Computed values

Within MACE-MPA-0 (machine-learned potential), Ca2HfO6Ta (space group R3) is found to have an elastic tensor component C44 of 71.27 GPa, a VRH Poisson's ratio of 0.327, a speed of sound (longitudinal, polycrystalline) of 5.669 km s⁻¹, an isotropic aggregate VS of 2.875 km s⁻¹ and a Debye temperature derived from elastic moduli of 407.6 K.
MnNi6 (space group R-3m) was studied in MACE-MPA-0 (machine-learned potential), where its elastic tensor component C44 equals 73.61 GPa, its VRH Poisson's ratio equals 0.302, its speed of sound (longitudinal, polycrystalline) equals 5.789 km s⁻¹, its isotropic aggregate VS equals 3.083 km s⁻¹ and its Debye temperature derived from elastic moduli equals 460.4 K.